{"formula": "H loss from adsorbed MoO(NH3)Cl3 to give MoO(NH2)Cl3* and H* on β-Mo2N(001) with Mo/N termination", "xc": "r²SCAN+rVV10//rev-vdW-DF2", "remark": "the same calculation in rev-vdW-DF2 missed its lab check", "intrinsic activation energy of the surface step, from the adsorbed reactant [eV]": 1.49}